DFT results

Formula, Space group, Functional, Remark, Result
IrNi14Co, No. 38, r2SCAN, -, Ni–Ni nearest-neighbor distance 2.45 Å; Co–Ni nearest-neighbor distance 2.47 Å; Co–Ir nearest-neighbor distance 2.48 Å
TlDySiS4, P21/m, r²SCAN+rVV10, 4f levels left out, formation energy relative to the convex hull 0.0 meV/atom; mass density 5.19 g cm⁻³; SOC-corrected formation energy -1.341 eV/atom
InZnAg2Ba, No. 44, r2SCAN, -, absorption cross section per unit volume of a small sphere in water from 400 to 700 nm 27 μm²/μm³; absorption cross section per unit volume of a small sphere in water from 700 to 1350 nm 4.3 μm²/μm³
BaAu6Al, R-3m, r2SCAN, -, average Bader charge of Ba 1.45 e; average Bader charge of Au -0.59 e; average Bader charge of Al 2.06 e